Calculated properties

Compound, Symmetry, Method, Plasma frequency ωp [eV], Fermi-surface rms average of vF [×10⁵ m/s], ρλ [×10⁻¹⁶ Ω m²], Lowest free-carrier plasma energy [eV], Highest plasma frequency ωp in any direction [eV], Resistivity–mean free path product along the best axis [×10⁻¹⁶ Ω m²]
SrY3Al8, No. 156, DFT-r2SCAN, 3.77, 4.45, 16.7, 3.51, 4.23, 14.2
Ba3MnPuS6, No. 167, r2SCAN+rVV10, 0.56, 0.93, 208, 0.37, 0.81, 106
Sr2Ca5Sn3N2, No. 65, DFT-r2SCAN, 1.77, 4.57, 76.2, 0.55, 2.42, 40.4
Mg4CuAu3, No. 166, DFT-r2SCAN, 8.07, 12.5, 9.71, 7.77, 8.22, 9.38